Relaxed structures from a DFT study of the reaction O-H* + O-Si(OH)3* → (O)2Si(OH)2* + H2O (condensation; following O-H* + SiCl4 → O-SiCl3* + HCl and then O-SiCl3* + H2O → O-SiCl2(OH)* + HCl and then O-SiCl2(OH)* + H2O → O-SiCl(OH)2* + HCl and then O-SiCl(OH)2* + H2O → O-Si(OH)3* + HCl; the grafted Si is bonded to one O of the surface) on hydroxylated α-Al2O3(0001), with 15.3 bridging OH per nm²

They can include metastable forms, forms that only their symmetry keeps from distorting, and reference structures, such as a clean host or a free molecule. Many lattices were held, and may come from another functional. Learned potentials proposed many of the starting structures, and made any amorphous part.

A slab (49 Al, 2 Cl, 21 H, 85 O and 1 Si atoms), relaxed in r2SCAN+rVV10 with the first 35 atoms held:
158
Lattice="12.5758 0 0 -6.2879 10.891 0 0 0 22.5" pbc="T T F"
Al 0.001 0 6
Al 8.085 1.556 6
Al 3.594 3.112 6
Al -0.897 4.668 6
Al 7.187 6.224 6
Al 2.696 7.78 6
Al -1.796 9.335 6
O 11.002 0.59 6.137
O 1.299 1.069 6.137
O 3.871 1.453 6.137
O 6.511 2.146 6.137
O 9.383 2.625 6.137
O -0.621 3.009 6.137
O 2.019 3.702 6.137
O 4.892 4.181 6.137
O 7.464 4.565 6.137
O -2.472 5.258 6.137
O 0.401 5.737 6.137
O 2.972 6.121 6.137
O 5.612 6.814 6.137
O -4.091 7.293 6.137
O -1.519 7.677 6.137
O 1.121 8.369 6.137
O 3.994 8.848 6.137
O 6.565 9.233 6.137
O -3.37 9.925 6.137
O -0.498 10.404 6.137
O 2.074 10.788 6.137
Al 5.39 1.038 7.002
Al 0.899 2.594 7.002
Al 8.984 4.149 7.002
Al 4.492 5.705 7.002
Al 0.001 7.261 7.002
Al -4.49 8.817 7.002
Al 3.594 10.373 7.002
Al 2.695 0.519 7.277
Al 10.78 2.075 7.278
Al 6.289 3.631 7.278
Al 1.797 5.187 7.28
Al -2.694 6.742 7.279
Al 5.391 8.299 7.28
Al 0.898 9.855 7.278
O 4.278 0.065 8.277
O 6.789 0.559 8.277
O 9.598 0.932 8.278
O -0.215 1.623 8.278
O 2.297 2.114 8.272
O 5.107 2.487 8.274
O 7.87 3.178 8.278
O 10.381 3.67 8.273
O 0.616 4.047 8.278
O 3.375 4.738 8.283
O 5.888 5.226 8.272
O 8.7 5.599 8.275
O -1.108 6.289 8.282
O 1.399 6.785 8.283
O 4.203 7.152 8.285
O 6.97 7.847 8.275
O -3.092 8.338 8.273
O -0.277 8.71 8.281
O 2.476 9.403 8.281
O 4.989 9.895 8.276
O -4.774 10.267 8.274
Al 0.002 0 9.15
Al 3.595 3.109 9.145
Al -0.898 4.663 9.149
Al 7.184 6.222 9.147
Al 2.694 7.784 9.15
Al -1.795 9.332 9.147
Al 8.086 1.557 9.15
Al 5.39 1.037 9.605
Al 0.896 2.591 9.605
Al 8.98 4.151 9.606
Al 4.487 5.704 9.614
Al 0.001 7.262 9.613
Al -4.492 8.819 9.603
Al 3.593 10.377 9.606
O 5.803 6.702 10.45
O 8.361 0.121 10.464
O 11.187 0.482 10.462
O 1.113 0.963 10.459
O 3.872 1.671 10.456
O 6.698 2.035 10.46
O 9.199 2.521 10.462
O -0.622 3.24 10.454
O 2.207 3.578 10.453
O 4.708 4.07 10.454
O 7.461 4.789 10.458
O -2.283 5.147 10.453
O 0.233 5.645 10.488
O 2.946 6.339 10.49
O 8.297 7.187 10.453
O -1.523 7.902 10.453
O 1.31 8.252 10.494
O 3.806 8.739 10.455
O 6.566 9.462 10.452
O -3.184 9.813 10.458
O -0.683 10.296 10.459
Al 2.695 0.512 11.385
Al 10.786 2.082 11.386
Al 6.29 3.63 11.385
Al 1.811 5.149 11.4
Al -2.704 6.742 11.372
Al 5.409 8.308 11.378
Al 0.893 9.863 11.381
Al 12.557 0.027 11.721
Al 8.068 1.584 11.718
Al 3.581 3.111 11.707
Al -0.919 4.699 11.716
Al 7.162 6.244 11.714
Al 2.705 7.787 11.713
Al -1.821 9.354 11.714
O 0.627 4.238 12.549
O 4.257 7.348 12.509
O 6.929 0.449 12.583
H 4.818 0.603 12.639
O 9.608 1.107 12.565
O -0.419 1.552 12.617
O 2.441 1.995 12.592
H 0.341 2.16 12.637
O 5.117 2.654 12.563
O 7.66 3.101 12.622
O -2.039 3.566 12.603
H 8.41 3.722 12.648
O 3.169 4.627 12.594
O 6.029 5.117 12.598
O 8.703 5.765 12.552
O -1.339 6.227 12.594
H -0.63 6.891 12.598
O 6.773 7.771 12.611
O -2.951 8.226 12.593
H 7.532 8.379 12.643
O -0.273 8.879 12.558
O 2.317 9.351 12.608
O 5.134 9.793 12.585
H 3.077 9.967 12.608
O -4.767 10.434 12.557
O -2.22 10.874 12.617
H 3.921 5.239 12.652
O 1.659 6.714 12.823
H 2.805 1.731 13.441
H -1.657 3.298 13.444
H 6.401 4.847 13.443
H 4.484 7.3 13.439
H -2.592 7.95 13.441
H 5.458 9.491 13.438
H 7.196 0.24 13.481
H 9.775 1.36 13.474
H 5.263 2.923 13.471
H 0.776 4.399 13.483
H 8.884 6 13.462
H -0.147 9.048 13.497
H -4.595 10.664 13.47
H 1.811 8.979 14.101
Si 1.663 6.895 14.422
O 1.395 8.438 14.838
Cl 3.425 6.31 15.338
Cl 0.248 5.75 15.364

A slab (49 Al, 2 Cl, 21 H, 85 O and 1 Si atoms), relaxed in r2SCAN+rVV10 with the first 35 atoms held:
158
Lattice="12.5758 0 0 -6.2879 10.891 0 0 0 22.5" pbc="T T F"
Al 0.001 0 6
Al 8.085 1.556 6
Al 3.594 3.112 6
Al -0.897 4.668 6
Al 7.187 6.224 6
Al 2.696 7.78 6
Al -1.796 9.335 6
O 11.002 0.59 6.137
O 1.299 1.069 6.137
O 3.871 1.453 6.137
O 6.511 2.146 6.137
O 9.383 2.625 6.137
O -0.621 3.009 6.137
O 2.019 3.702 6.137
O 4.892 4.181 6.137
O 7.464 4.565 6.137
O -2.472 5.258 6.137
O 0.401 5.737 6.137
O 2.972 6.121 6.137
O 5.612 6.814 6.137
O -4.091 7.293 6.137
O -1.519 7.677 6.137
O 1.121 8.369 6.137
O 3.994 8.848 6.137
O 6.565 9.233 6.137
O -3.37 9.925 6.137
O -0.498 10.404 6.137
O 2.074 10.788 6.137
Al 5.39 1.038 7.002
Al 0.899 2.594 7.002
Al 8.984 4.149 7.002
Al 4.492 5.705 7.002
Al 0.001 7.261 7.002
Al -4.49 8.817 7.002
Al 3.594 10.373 7.002
Al 2.695 0.519 7.277
Al 10.779 2.074 7.278
Al 6.289 3.631 7.279
Al 1.799 5.188 7.279
Al -2.695 6.742 7.279
Al 5.39 8.299 7.281
Al 0.899 9.855 7.278
O 4.276 0.066 8.275
O 6.788 0.56 8.275
O 9.6 0.934 8.275
O -0.214 1.623 8.277
O 2.297 2.114 8.27
O 5.108 2.487 8.274
O 7.87 3.179 8.279
O 10.38 3.673 8.275
O 0.616 4.047 8.277
O 3.376 4.738 8.284
O 5.889 5.226 8.273
O 8.701 5.6 8.279
O -1.11 6.288 8.282
O 1.399 6.783 8.282
O 4.202 7.151 8.287
O 6.97 7.846 8.277
O -3.092 8.337 8.275
O -0.281 8.709 8.279
O 2.477 9.403 8.281
O 4.991 9.894 8.275
O -4.774 10.267 8.275
Al 3.596 3.108 9.144
Al -0.897 4.663 9.142
Al 7.183 6.222 9.148
Al -1.795 9.335 9.146
Al -6.287 10.889 9.15
Al 8.088 1.556 9.151
Al 2.693 7.784 9.16
Al 5.392 1.037 9.606
Al 0.897 2.588 9.601
Al 8.98 4.152 9.608
Al 4.485 5.707 9.615
Al 0.002 7.265 9.607
Al -4.494 8.82 9.604
Al 3.593 10.374 9.609
O -0.625 3.239 10.445
O 2.21 3.577 10.444
O 8.361 0.129 10.452
O 11.188 0.482 10.46
O 1.114 0.962 10.458
O 3.872 1.673 10.456
O 6.697 2.035 10.464
O 9.199 2.526 10.464
O 4.709 4.072 10.455
O 7.464 4.791 10.461
O -2.282 5.151 10.469
O 0.228 5.646 10.485
O 2.947 6.344 10.497
O 5.8 6.701 10.456
O 8.295 7.188 10.457
O -1.524 7.892 10.461
O 1.307 8.248 10.479
O 3.81 8.736 10.454
O 6.565 9.46 10.455
O -3.183 9.812 10.458
O -0.683 10.295 10.453
Al 2.698 0.516 11.385
Al 10.783 2.079 11.383
Al 6.292 3.63 11.388
Al 1.814 5.147 11.377
Al -2.713 6.743 11.377
Al 5.399 8.304 11.386
Al 0.905 9.857 11.379
Al 12.557 0.023 11.719
Al 8.062 1.577 11.723
Al 3.583 3.12 11.708
Al -0.909 4.687 11.701
Al 7.158 6.244 11.716
Al 2.693 7.808 11.741
Al -1.817 9.36 11.709
O 0.639 4.226 12.521
H -0.623 6.928 12.527
O 4.247 7.333 12.533
O -0.278 8.87 12.541
O 6.935 0.44 12.598
O 9.611 1.116 12.56
O -0.417 1.552 12.613
O 2.444 2 12.592
H 0.348 2.154 12.626
O 5.116 2.656 12.563
O 7.66 3.099 12.623
O -2.023 3.573 12.614
O 3.161 4.643 12.584
O 6.035 5.114 12.601
H 3.903 5.267 12.649
O 8.706 5.773 12.565
O -1.296 6.227 12.635
O 6.772 7.769 12.616
O -2.944 8.224 12.592
H 7.524 8.387 12.64
O 2.292 9.351 12.581
O 5.138 9.789 12.589
H 3.044 9.969 12.616
O -4.765 10.437 12.558
O -2.219 10.874 12.618
H 4.825 0.597 12.65
H 8.413 3.715 12.655
O 1.628 6.758 12.827
H 7.296 0.148 13.441
H 2.812 1.736 13.44
H -1.624 3.263 13.433
H 6.405 4.838 13.444
H 5.466 9.503 13.445
H 9.773 1.34 13.477
H 5.274 2.905 13.474
H 0.796 4.352 13.462
H 8.839 6.053 13.472
H 4.439 7.4 13.469
H -2.594 7.986 13.455
H -0.115 9.105 13.46
H -4.597 10.676 13.47
H -0.499 5.797 14.263
Si 1.476 6.689 14.419
O 0.28 5.671 14.852
Cl 1.041 8.497 15.337
Cl 3.156 6.079 15.418

A slab (49 Al, 2 Cl, 21 H, 85 O and 1 Si atoms), relaxed in r2SCAN+rVV10 with the first 35 atoms held:
158
Lattice="12.5758 0 0 -6.2879 10.891 0 0 0 22.5" pbc="T T F"
Al 0.001 0 6
Al 8.085 1.556 6
Al 3.594 3.112 6
Al -0.897 4.668 6
Al 7.187 6.224 6
Al 2.696 7.78 6
Al -1.796 9.335 6
O 11.002 0.59 6.137
O 1.299 1.069 6.137
O 3.871 1.453 6.137
O 6.511 2.146 6.137
O 9.383 2.625 6.137
O -0.621 3.009 6.137
O 2.019 3.702 6.137
O 4.892 4.181 6.137
O 7.464 4.565 6.137
O -2.472 5.258 6.137
O 0.401 5.737 6.137
O 2.972 6.121 6.137
O 5.612 6.814 6.137
O -4.091 7.293 6.137
O -1.519 7.677 6.137
O 1.121 8.369 6.137
O 3.994 8.848 6.137
O 6.565 9.233 6.137
O -3.37 9.925 6.137
O -0.498 10.404 6.137
O 2.074 10.788 6.137
Al 5.39 1.038 7.002
Al 0.899 2.594 7.002
Al 8.984 4.149 7.002
Al 4.492 5.705 7.002
Al 0.001 7.261 7.002
Al -4.49 8.817 7.002
Al 3.594 10.373 7.002
Al 2.695 0.518 7.278
Al 10.779 2.074 7.278
Al 6.29 3.631 7.278
Al 1.797 5.188 7.28
Al -2.694 6.742 7.279
Al 5.391 8.299 7.281
Al 0.899 9.855 7.278
O 4.277 0.066 8.277
O 6.788 0.56 8.275
O 9.599 0.932 8.276
O -0.213 1.623 8.278
O 2.297 2.116 8.275
O 5.108 2.488 8.275
O 7.87 3.178 8.277
O 10.381 3.67 8.272
O 0.618 4.046 8.28
O 3.375 4.737 8.286
O 5.887 5.225 8.273
O 8.7 5.599 8.274
O -1.109 6.289 8.28
O 1.401 6.783 8.283
O 4.201 7.15 8.287
O 6.97 7.846 8.275
O -3.093 8.339 8.273
O -0.279 8.71 8.278
O 2.476 9.403 8.279
O 4.991 9.895 8.275
O -4.774 10.268 8.275
Al 0.001 -0.001 9.15
Al 3.597 3.108 9.142
Al -0.899 4.663 9.147
Al 7.186 6.221 9.147
Al -1.794 9.333 9.148
Al 8.088 1.555 9.15
Al 2.691 7.787 9.157
Al 5.394 1.034 9.605
Al 0.896 2.591 9.606
Al 8.981 4.149 9.605
Al 4.486 5.707 9.611
Al 0 7.264 9.61
Al -4.493 8.818 9.604
Al 3.592 10.377 9.608
O 8.36 0.125 10.456
O 11.189 0.482 10.461
O 1.114 0.965 10.462
O 3.871 1.672 10.455
O 6.699 2.034 10.46
O 9.2 2.521 10.461
O -0.621 3.239 10.453
O 2.212 3.582 10.466
O 4.707 4.072 10.461
O 7.463 4.789 10.455
O -2.283 5.145 10.451
O 0.23 5.644 10.481
O 2.951 6.338 10.502
O 5.801 6.7 10.451
O 8.296 7.186 10.453
O -1.525 7.902 10.452
O 1.308 8.248 10.482
O 3.807 8.739 10.451
O 6.565 9.461 10.453
O -3.186 9.813 10.459
O -0.683 10.297 10.459
Al 2.695 0.512 11.384
Al 10.785 2.079 11.386
Al 6.3 3.629 11.381
Al 1.801 5.16 11.38
Al -2.704 6.741 11.373
Al 5.402 8.301 11.377
Al 0.902 9.858 11.387
Al 12.553 0.021 11.721
Al 8.067 1.577 11.72
Al 3.593 3.103 11.701
Al -0.919 4.695 11.714
Al 7.162 6.245 11.715
Al 2.695 7.812 11.734
Al -1.82 9.353 11.713
O 0.631 4.253 12.546
O 4.254 7.319 12.516
O 6.935 0.447 12.601
H 4.83 0.592 12.639
O 9.61 1.107 12.56
O -0.42 1.547 12.619
O 2.454 2.008 12.609
H 0.343 2.15 12.64
O 5.127 2.647 12.554
O 7.664 3.1 12.619
O -2.037 3.564 12.601
H 8.416 3.718 12.645
O 3.209 4.643 12.611
O 6.032 5.11 12.594
H 3.968 5.261 12.601
O 8.702 5.763 12.551
O -1.339 6.218 12.592
H -0.637 6.888 12.619
O 6.772 7.769 12.61
O -2.947 8.224 12.596
H 7.532 8.377 12.64
O -0.276 8.877 12.552
O 2.279 9.343 12.603
O 5.135 9.782 12.588
H 3.03 9.961 12.644
O -4.766 10.441 12.558
O -2.22 10.876 12.617
O 1.642 6.743 12.821
H 7.304 0.161 13.441
H 2.839 1.703 13.436
H -1.667 3.293 13.446
H 6.406 4.84 13.438
H 4.412 7.508 13.444
H -2.574 7.947 13.439
H 5.466 9.498 13.445
H 9.78 1.337 13.474
H 5.318 2.857 13.468
H 0.787 4.364 13.492
H 8.886 6.003 13.461
H -0.147 9.092 13.478
H -4.598 10.661 13.474
H 2.551 4.691 14.17
Si 1.678 6.608 14.42
O 1.929 5.062 14.857
Cl -0.051 7.203 15.347
Cl 3.113 7.766 15.359

A slab (49 Al, 1 Cl, 22 H, 86 O and 1 Si atoms), relaxed in r2SCAN+rVV10 with the first 35 atoms held:
159
Lattice="12.5758 0 0 -6.2879 10.891 0 0 0 22.5" pbc="T T F"
Al 0.001 0 6
Al 8.085 1.556 6
Al 3.594 3.112 6
Al -0.897 4.668 6
Al 7.187 6.224 6
Al 2.696 7.78 6
Al -1.796 9.335 6
O 11.002 0.59 6.137
O 1.299 1.069 6.137
O 3.871 1.453 6.137
O 6.511 2.146 6.137
O 9.383 2.625 6.137
O -0.621 3.009 6.137
O 2.019 3.702 6.137
O 4.892 4.181 6.137
O 7.464 4.565 6.137
O -2.472 5.258 6.137
O 0.401 5.737 6.137
O 2.972 6.121 6.137
O 5.612 6.814 6.137
O -4.091 7.293 6.137
O -1.519 7.677 6.137
O 1.121 8.369 6.137
O 3.994 8.848 6.137
O 6.565 9.233 6.137
O -3.37 9.925 6.137
O -0.498 10.404 6.137
O 2.074 10.788 6.137
Al 5.39 1.038 7.002
Al 0.899 2.594 7.002
Al 8.984 4.149 7.002
Al 4.492 5.705 7.002
Al 0.001 7.261 7.002
Al -4.49 8.817 7.002
Al 3.594 10.373 7.002
Al 2.695 0.519 7.278
Al 10.78 2.075 7.279
Al 6.29 3.631 7.277
Al 1.797 5.187 7.28
Al -2.694 6.742 7.279
Al 5.391 8.299 7.28
Al 0.898 9.855 7.277
O 4.277 0.066 8.277
O 6.789 0.559 8.276
O 9.599 0.931 8.277
O -0.214 1.623 8.279
O 2.297 2.117 8.276
O 5.107 2.488 8.275
O 7.87 3.177 8.277
O 10.382 3.669 8.273
O 0.617 4.046 8.28
O 3.375 4.737 8.283
O 5.887 5.226 8.273
O 8.699 5.599 8.274
O -1.109 6.289 8.28
O 1.399 6.784 8.281
O 4.204 7.152 8.284
O 6.97 7.846 8.276
O -3.093 8.338 8.273
O -0.279 8.711 8.278
O 2.478 9.403 8.278
O 4.991 9.895 8.276
O -4.774 10.268 8.276
Al 8.087 1.555 9.15
Al 3.596 3.111 9.144
Al -0.898 4.664 9.149
Al 7.186 6.221 9.148
Al 2.693 7.785 9.148
Al -1.795 9.332 9.147
Al 0.003 0 9.151
Al 5.391 1.036 9.605
Al 0.898 2.594 9.61
Al 8.981 4.148 9.605
Al 4.487 5.706 9.609
Al -0.001 7.263 9.611
Al -4.494 8.818 9.605
Al 3.594 10.375 9.606
O 8.362 0.119 10.463
O 11.188 0.479 10.464
O 1.114 0.964 10.462
O 3.869 1.673 10.455
O 6.699 2.032 10.459
O 9.2 2.518 10.461
O -0.619 3.236 10.458
O 2.208 3.589 10.471
O 4.707 4.072 10.458
O 7.462 4.787 10.455
O -2.284 5.141 10.451
O 0.225 5.639 10.477
O 2.952 6.339 10.485
O 5.799 6.699 10.455
O 8.297 7.185 10.454
O -1.524 7.902 10.451
O 1.309 8.26 10.478
O 3.807 8.74 10.456
O 6.564 9.459 10.456
O -3.186 9.812 10.459
O -0.684 10.298 10.458
Al 2.694 0.513 11.385
Al 10.787 2.076 11.387
Al 6.297 3.628 11.381
Al 1.794 5.178 11.401
Al -2.702 6.737 11.373
Al 5.402 8.297 11.387
Al 0.893 9.861 11.387
Al 12.555 0.019 11.723
Al 8.069 1.58 11.718
Al 3.587 3.108 11.701
Al -0.918 4.688 11.717
Al 7.163 6.243 11.716
Al 2.692 7.796 11.708
Al -1.823 9.351 11.712
O 4.242 7.319 12.524
O 6.937 0.447 12.595
H 4.824 0.597 12.637
O 9.609 1.099 12.563
O -0.421 1.543 12.62
O 2.452 2.007 12.606
H 0.339 2.15 12.648
O 5.123 2.647 12.553
O 7.663 3.098 12.619
O -2.04 3.556 12.601
H 8.413 3.719 12.647
O 0.63 4.246 12.569
O 3.217 4.649 12.607
O 6.032 5.109 12.593
H 3.979 5.263 12.587
O 8.702 5.76 12.551
O -1.345 6.211 12.585
H -0.63 6.866 12.627
O 6.773 7.766 12.612
O -2.943 8.22 12.598
H 7.534 8.373 12.642
O -0.272 8.887 12.555
O 2.309 9.342 12.625
O 5.139 9.778 12.599
H 3.053 9.975 12.592
O -4.765 10.439 12.559
O -2.22 10.875 12.616
O 1.601 6.718 12.739
H 2.83 1.713 13.44
H -1.668 3.291 13.447
H 6.402 4.843 13.44
H -2.569 7.942 13.441
H 5.493 9.485 13.443
H 7.273 0.19 13.457
H 9.78 1.346 13.472
H 5.302 2.873 13.467
H 0.786 4.396 13.508
H 8.89 5.997 13.461
H 4.351 7.479 13.466
H -0.184 9.088 13.489
H -4.595 10.66 13.475
H 2.647 4.811 14.191
H 2.652 8.639 14.303
Si 1.701 6.711 14.364
O 2.08 5.226 14.894
O 2.755 7.848 14.874
Cl -0.087 7.169 15.295

A slab (49 Al, 1 Cl, 22 H, 86 O and 1 Si atoms), relaxed in r2SCAN+rVV10 with the first 35 atoms held:
159
Lattice="12.5758 0 0 -6.2879 10.891 0 0 0 22.5" pbc="T T F"
Al 0.001 0 6
Al 8.085 1.556 6
Al 3.594 3.112 6
Al -0.897 4.668 6
Al 7.187 6.224 6
Al 2.696 7.78 6
Al -1.796 9.335 6
O 11.002 0.59 6.137
O 1.299 1.069 6.137
O 3.871 1.453 6.137
O 6.511 2.146 6.137
O 9.383 2.625 6.137
O -0.621 3.009 6.137
O 2.019 3.702 6.137
O 4.892 4.181 6.137
O 7.464 4.565 6.137
O -2.472 5.258 6.137
O 0.401 5.737 6.137
O 2.972 6.121 6.137
O 5.612 6.814 6.137
O -4.091 7.293 6.137
O -1.519 7.677 6.137
O 1.121 8.369 6.137
O 3.994 8.848 6.137
O 6.565 9.233 6.137
O -3.37 9.925 6.137
O -0.498 10.404 6.137
O 2.074 10.788 6.137
Al 5.39 1.038 7.002
Al 0.899 2.594 7.002
Al 8.984 4.149 7.002
Al 4.492 5.705 7.002
Al 0.001 7.261 7.002
Al -4.49 8.817 7.002
Al 3.594 10.373 7.002
Al 2.695 0.519 7.278
Al 10.78 2.074 7.279
Al 6.29 3.631 7.278
Al 1.798 5.188 7.279
Al -2.695 6.742 7.278
Al 5.39 8.299 7.28
Al 0.899 9.855 7.278
O 4.277 0.066 8.277
O 6.788 0.559 8.275
O 9.599 0.933 8.275
O -0.214 1.625 8.278
O 2.297 2.116 8.275
O 5.108 2.487 8.275
O 7.87 3.178 8.278
O 10.381 3.672 8.275
O 0.618 4.047 8.28
O 3.377 4.737 8.282
O 5.889 5.226 8.274
O 8.701 5.6 8.277
O -1.11 6.288 8.281
O 1.4 6.781 8.28
O 4.204 7.151 8.284
O 6.969 7.847 8.277
O -3.094 8.338 8.274
O -0.282 8.709 8.277
O 2.478 9.402 8.278
O 4.991 9.895 8.275
O -4.775 10.268 8.276
Al 3.597 3.11 9.142
Al -0.897 4.664 9.146
Al 7.185 6.222 9.148
Al -1.796 9.333 9.147
Al 0 0.001 9.15
Al 8.088 1.555 9.151
Al 2.693 7.783 9.157
Al 5.393 1.034 9.605
Al 0.899 2.595 9.608
Al 8.981 4.149 9.606
Al 4.487 5.706 9.61
Al 0.001 7.263 9.605
Al -4.497 8.821 9.604
Al 3.592 10.373 9.609
O 8.36 0.125 10.453
O 11.188 0.482 10.461
O 1.114 0.966 10.462
O 3.871 1.671 10.454
O 6.699 2.032 10.46
O 9.199 2.522 10.463
O -0.626 3.238 10.451
O 2.214 3.587 10.465
O 4.712 4.07 10.457
O 7.465 4.791 10.459
O -2.285 5.148 10.464
O 0.224 5.642 10.482
O 2.959 6.337 10.491
O 5.797 6.7 10.459
O 8.293 7.188 10.454
O -1.527 7.895 10.455
O 1.307 8.248 10.469
O 3.809 8.737 10.454
O 6.563 9.461 10.458
O -3.186 9.814 10.458
O -0.683 10.292 10.458
Al 2.694 0.514 11.385
Al 10.781 2.078 11.385
Al 6.301 3.627 11.382
Al 1.806 5.174 11.398
Al -2.715 6.743 11.371
Al 5.396 8.301 11.39
Al 0.904 9.853 11.383
Al 12.552 0.022 11.72
Al 8.064 1.572 11.722
Al 3.595 3.105 11.698
Al -0.913 4.686 11.71
Al 7.158 6.245 11.715
Al 2.69 7.799 11.73
Al -1.818 9.359 11.712
O 0.63 4.233 12.542
H -0.616 6.924 12.461
O 4.242 7.327 12.544
O -0.276 8.863 12.542
O 6.932 0.439 12.595
H 4.829 0.592 12.645
O 9.61 1.109 12.56
O -0.422 1.549 12.616
O 2.455 2.008 12.606
H 0.341 2.154 12.632
O 5.129 2.644 12.553
O 7.664 3.097 12.62
O -2.033 3.572 12.611
O 3.222 4.637 12.609
O 6.036 5.108 12.597
H 3.975 5.262 12.608
O 8.705 5.774 12.563
O -1.303 6.243 12.601
O 6.773 7.769 12.614
O -2.954 8.23 12.585
H 7.527 8.385 12.635
O 2.271 9.333 12.589
O 5.134 9.785 12.594
H 3.025 9.946 12.645
O -4.768 10.444 12.562
O -2.22 10.875 12.617
H 8.42 3.708 12.652
O 1.633 6.693 12.747
H 7.28 0.15 13.443
H 2.838 1.713 13.437
H -1.649 3.276 13.442
H 6.409 4.835 13.44
H 9.776 1.328 13.477
H 5.305 2.87 13.467
H 0.828 4.297 13.487
H 8.837 6.049 13.471
H 4.355 7.539 13.474
H -2.63 8.006 13.461
H -0.12 8.99 13.481
H 5.469 9.507 13.451
H -4.608 10.683 13.475
H 2.565 4.726 14.172
H -0.686 6.573 14.296
Si 1.49 6.573 14.361
O 1.891 5.058 14.821
O -0.001 6.944 14.888
Cl 2.726 7.868 15.383

A slab (49 Al, 1 Cl, 22 H, 86 O and 1 Si atoms), relaxed in r2SCAN+rVV10 with the first 35 atoms held:
159
Lattice="12.5758 0 0 -6.2879 10.891 0 0 0 22.5" pbc="T T F"
Al 0.001 0 6
Al 8.085 1.556 6
Al 3.594 3.112 6
Al -0.897 4.668 6
Al 7.187 6.224 6
Al 2.696 7.78 6
Al -1.796 9.335 6
O 11.002 0.59 6.137
O 1.299 1.069 6.137
O 3.871 1.453 6.137
O 6.511 2.146 6.137
O 9.383 2.625 6.137
O -0.621 3.009 6.137
O 2.019 3.702 6.137
O 4.892 4.181 6.137
O 7.464 4.565 6.137
O -2.472 5.258 6.137
O 0.401 5.737 6.137
O 2.972 6.121 6.137
O 5.612 6.814 6.137
O -4.091 7.293 6.137
O -1.519 7.677 6.137
O 1.121 8.369 6.137
O 3.994 8.848 6.137
O 6.565 9.233 6.137
O -3.37 9.925 6.137
O -0.498 10.404 6.137
O 2.074 10.788 6.137
Al 5.39 1.038 7.002
Al 0.899 2.594 7.002
Al 8.984 4.149 7.002
Al 4.492 5.705 7.002
Al 0.001 7.261 7.002
Al -4.49 8.817 7.002
Al 3.594 10.373 7.002
Al 2.695 0.518 7.278
Al 10.78 2.074 7.278
Al 6.29 3.631 7.278
Al 1.797 5.188 7.28
Al -2.694 6.742 7.279
Al 5.391 8.299 7.281
Al 0.899 9.855 7.278
O 4.277 0.066 8.277
O 6.788 0.56 8.275
O 9.599 0.932 8.276
O -0.213 1.623 8.278
O 2.297 2.116 8.276
O 5.108 2.488 8.276
O 7.87 3.178 8.278
O 10.381 3.67 8.273
O 0.618 4.046 8.28
O 3.375 4.737 8.285
O 5.887 5.226 8.275
O 8.7 5.599 8.275
O -1.109 6.288 8.28
O 1.4 6.782 8.28
O 4.203 7.151 8.286
O 6.969 7.846 8.277
O -3.094 8.338 8.273
O -0.28 8.71 8.277
O 2.477 9.403 8.278
O 4.991 9.895 8.275
O -4.774 10.268 8.276
Al 3.597 3.109 9.143
Al -0.898 4.664 9.148
Al 7.185 6.222 9.148
Al -1.795 9.332 9.147
Al 0.001 -0.001 9.15
Al 8.088 1.555 9.15
Al 2.692 7.785 9.153
Al 5.393 1.034 9.605
Al 0.897 2.593 9.608
Al 8.981 4.149 9.605
Al 4.486 5.707 9.612
Al -0.001 7.263 9.609
Al -4.495 8.818 9.605
Al 3.593 10.376 9.608
O 3.808 8.74 10.45
O 8.361 0.124 10.456
O 11.189 0.481 10.462
O 1.114 0.966 10.463
O 3.871 1.672 10.455
O 6.699 2.033 10.46
O 9.199 2.521 10.461
O -0.623 3.238 10.453
O 2.211 3.584 10.469
O 4.707 4.072 10.461
O 7.463 4.789 10.456
O -2.284 5.145 10.454
O 0.227 5.643 10.48
O 2.952 6.336 10.495
O 5.799 6.7 10.457
O 8.296 7.186 10.455
O -1.525 7.9 10.451
O 1.309 8.249 10.475
O 6.564 9.46 10.456
O -3.186 9.812 10.46
O -0.683 10.296 10.458
Al 2.695 0.512 11.382
Al 10.784 2.078 11.385
Al 6.299 3.628 11.379
Al 1.799 5.166 11.39
Al -2.703 6.74 11.374
Al 5.399 8.301 11.387
Al 0.902 9.855 11.385
Al 12.554 0.021 11.721
Al 8.066 1.574 11.719
Al 3.592 3.105 11.702
Al -0.92 4.694 11.713
Al 7.161 6.246 11.717
Al 2.695 7.808 11.721
Al -1.82 9.352 11.713
O 0.626 4.242 12.548
O 4.246 7.329 12.524
O -0.275 8.872 12.546
O 6.936 0.443 12.6
H 4.832 0.59 12.638
O 9.609 1.105 12.561
O -0.42 1.547 12.62
O 2.457 2.005 12.611
H 0.338 2.157 12.641
O 5.128 2.645 12.553
O 7.664 3.098 12.62
O -2.039 3.562 12.601
H 8.418 3.714 12.644
O 3.21 4.638 12.62
O 6.035 5.108 12.598
H 3.969 5.256 12.614
O 8.702 5.763 12.553
O -1.336 6.216 12.601
H -0.63 6.883 12.619
O 6.775 7.77 12.615
O -2.944 8.222 12.599
H 7.536 8.377 12.639
O 2.274 9.331 12.605
O 5.136 9.784 12.594
O -4.765 10.441 12.559
O -2.218 10.875 12.618
H 3.029 9.945 12.652
O 1.639 6.718 12.784
H 7.307 0.151 13.437
H 2.855 1.694 13.43
H -1.659 3.288 13.441
H 6.422 4.83 13.432
H -2.563 7.943 13.437
H 5.478 9.488 13.442
H 9.778 1.346 13.472
H 5.318 2.865 13.465
H 0.767 4.384 13.493
H 8.886 6.009 13.461
H 4.328 7.523 13.463
H -0.132 9.066 13.475
H -4.599 10.674 13.473
H 2.511 4.647 14.217
Si 1.748 6.612 14.383
O 1.875 5.055 14.863
O 3.013 7.492 14.953
Cl 0.087 7.327 15.379
H 3.111 7.474 15.909
